Simulation summary

Compound; Symmetry; Case; experiment; Functional; Remark; Result
ZnSn2; Fm-3m; neutral Sn interstitial, 24-atom cell; -; r2SCAN+SOC; doubtful; average DOS within approximately ±0.4 eV of the Fermi level 0.447 states/eV per atom
YAgS2; -; (001) film, about 12 Å thick (on the ordered crystal's own axes), with O for the outermost S; -; HSE06 hybrid DFT; -; theoretical band gap 1.81 eV
monoclinic Ga2Al2NPAs2; C2; -; -; PET-MAD-S 1.6 (machine-learned potential); -; "modulus of rigidity (Hill average) 55.13 GPa; polycrystalline Young's modulus (Hill) 137.4 GPa; E_mix (ref. Ga4NPAs2 and Al4NPAs2, both I-42m) -1.421 meV/atom; Poisson's ratio (Hill) 0.246; HV (empirical estimate) 8.324 GPa; longitudinal wave velocity of the polycrystalline aggregate 6.143 km/s"
cubic yttrium hexaboride; Pm-3m; substitutional carbon on the boron site, 1 in 24; -; r2SCAN+SOC; -; average DOS within approximately ±0.4 eV of the Fermi level 0.123 states/eV per atom
cubic AlY3N; Pm-3m; substitutional gallium on the aluminum site, 1 in 7; -; HSE06 hybrid DFT; -; average DOS within approximately ±0.4 eV of the Fermi level 0.343 states/eV per atom
hexagonal lead(II) selenide(11-20) surface; P63/mmc; 6.3 Å film; bulk PbSe (NaCl type, Fm-3m): band gap 0.26 eV (at L); mTASK; -; theoretical band gap 0.35 eV
hexagonal Nb3ZrN4; P-6m2; -; -; r2SCAN+D3(BJ)-ATM+SOC; doubtful: it includes the strain energy of another functional's geometry; formation energy -1.49 eV/atom
orthorhombic Pt4ZrHfSc2La2; C222; -; -; HSE06 hybrid DFT; -; "polycrystalline shear wave velocity 1.647 km/s; Debye temperature derived from elastic moduli 194.7 K"
triclinic LiC2HO2; P-1; substitutional nitrogen on the carbon site (next to 1 H), 1 in 12; -; PET-OMat-S (machine-learned potential); -; ΔE_sub -0.58 eV
monoclinic HCuTlSeO5; P21/m; -; -; HISS; not the ground state; "theoretical HOMO-LUMO energy gap ΔEHL 4.422 eV; maximum spin magnetic moment on a single atom 0.810 μ_B"
tetragonal AuRh2Hf2(100) surface; P4/mbm; 11.0 Å film; -; HSE06 hybrid DFT; -; workfunction 3.71 eV
tetragonal AlGaAu2Ca(100) surface; P4/nmm; 8.6 Å film; -; r2SCAN+SOC; doubtful; average DOS within approximately ±0.2 eV of the Fermi level 0.370 states/eV per atom
hexagonal Sn2Ta(11-20) surface; P6222; 11.6 Å film; -; HSE06 hybrid DFT; -; average DOS within approximately ±0.2 eV of the Fermi level 0.430 states/eV per atom
tetragonal Co3MoTi4(110) surface; P4/mmm; 10.7 Å film; -; DFT (PBEsol); -; surface formation energy 2.22 J/m²
La2Pt4AuSn3; P-4m2; neutral Sn vacancy (8-fold site), 30-atom cell; -; HSE06 hybrid DFT; -; average DOS within approximately ±0.4 eV of the Fermi level 0.454 states/eV per atom
Sr3Ti2O6; I4/mmm; (101) surface, 7.6 Å film; -; r2SCAN meta-GGA; -; "mean nearest-neighbor separation 2.074 angstrom; geometric slab thickness excluding atomic radii 7.194 angstrom; shortest interatomic distance 1.787 angstrom"
orthorhombic Zn5Sr2Ge3; Cmm2; substitutional lithium on the zinc site (next to 1 Ge and 4 Zn), 1 in 15; -; r2SCAN meta-GGA; -; average DOS within approximately ±0.4 eV of the Fermi level 0.242 states/eV per atom
monoclinic Cr2Ag2SiS6; C2/m; -; -; PET-OMat-S (machine-learned potential); not the ground state; compression modulus 55 GPa
cubic Pd12W(001) surface; Im-3; 7.3 Å film; -; HSE06 hybrid DFT; doubtful: it includes the strain energy of another functional's geometry; surface formation energy 1.60 J/m²
trigonal Al2Ga2P3As; P3m1; neutral antisite phosphorus on the aluminum sublattice (next to 4 P), 32-atom cell, from the pure elements; -; r2SCAN meta-GGA; -; E_form 3.26 eV
PbMn2I6; C2/m; sheet, 1 layer; -; r2SCAN+rVV10; -; theoretical band gap 2.40 eV
hexagonal molybdenum(IV) telluride; P-6m2; nanosheet, 2 layers; -; HSE12; -; me* 0.44 m_e
epsilon-indium(II) selenide; -; substitutional iron on the selenium site (site 1 of 2), 25% Fe; -; DFT (PBEsol); doubtful: the moment doesn't fit the electron count, so bands are partly filled on this k-mesh; "net μ_spin per cell 2.506 μ_B; maximum spin magnetic moment on a single atom 2.653 μ_B"
Zr2NbAu; P4/mmm; -; -; MACE-MPA-0 (machine-learned potential); -; lowest optical phonon frequency at Γ (imaginary shown as negative) 92.42 cm^-1
tetragonal NiPt8; I4/mmm; -; -; optB88-vdW; -; "average DOS within approximately ±0.2 eV of the Fermi level 1.651 states/eV per atom; degree of spin polarisation around EF -29.32 %; maximum spin magnetic moment on a single atom 0.818 μ_B"
ZrSn3O8; I-42m; -; -; rigid-ion Morse (force field); -; mean atomic volume 11.4 Å³ per atom
orthorhombic Sn3Ge2Si; Pmm2; -; -; SCAN+rVV10; -; average DOS within approximately ±0.4 eV of the Fermi level 0.099 states/eV per atom
tetragonal Si3Ge2Sn; I-4m2; neutral tin vacancy defect, 30-atom cell, from the pure elements; -; HSE06 hybrid DFT; doubtful: it includes the strain energy of another functional's geometry; E_form 1.66 eV
rhombohedral Ga6PdPtBa2; R-3m; substitutional mercury on the gallium site, 1 in 18; -; r2SCAN meta-GGA; -; "a 6.612 angstrom; lattice constant c 17.99 angstrom; average distance from the impurity site to the 6 nearest atoms 2.865 angstrom; volume change per atom 1.313 %"
rhombohedral VZr3Se8; R-3m; nanosheet, 2 layers; -; HSE06+D3(BJ); doubtful: the run may have ended in a false, metastable or unconverged electronic or spin state; theoretical band gap 0.00 eV
tetragonal Al2Cu4TiSc(110) surface; I41/amd; 10.7 Å film; -; r2SCAN meta-GGA; -; average DOS within approximately ±0.2 eV of the Fermi level 0.496 states/eV per atom
tetragonal Ag4YLa5(110) surface; P4/mmm; 10.6 Å film; -; HISS; -; average DOS within approximately ±0.2 eV of the Fermi level 0.888 states/eV per atom